Computed values

Calculations on Bi4Sr3BaO12 [P1] with r²SCAN yield an average net Bader charge per Ba atom of 1.58 e, an average net Bader charge per Sr atom of 1.63 e, an average net Bader charge per Bi atom of 2.24 e and an average net Bader charge per O atom of -1.29 e.
With r²SCAN, we obtain for HfZnAl [P63/mmc] an average net Bader charge per Hf atom of 1.15 e, an average net Bader charge per Zn atom of -1.51 e and an average net Bader charge per Al atom of 0.36 e.
With r²SCAN, we obtain for Mg2Rh3Ge [Cmmm] an average net Bader charge per Mg atom of 1.60 e, an average net Bader charge per Rh atom of -1.18 e and an average net Bader charge per Ge atom of 0.34 e.
Calculations on PaSe2I2 [C2/m] with r2SCAN+rVV10 yield an average net Bader charge per Pa atom of 2.01 e, an average net Bader charge per Se atom of -0.46 e and an average net Bader charge per I atom of -0.54 e.
With r²SCAN, we obtain for Y4Ga12Al [Im-3m] an average net Bader charge per Y atom of 1.58 e, an average net Bader charge per Ga atom of -0.62 e and an average net Bader charge per Al atom of 1.10 e.
With r²SCAN, we obtain for Li3SbS4 [Pmn21] an average net Bader charge per Li atom of 0.89 e, an average net Bader charge per Sb atom of 1.71 e and an average net Bader charge per S atom of -1.09 e.
Calculations on Ga3IrSr [I4mm] with r²SCAN yield an average net Bader charge per Sr atom of 1.40 e, an average net Bader charge per Ir atom of -1.44 e and an average net Bader charge per Ga atom of 0.01 e.
With r²SCAN, we obtain for Ni3SrB [Imma] an average net Bader charge per Sr atom of 1.34 e, an average net Bader charge per Ni atom of -0.31 e and an average net Bader charge per B atom of -0.40 e.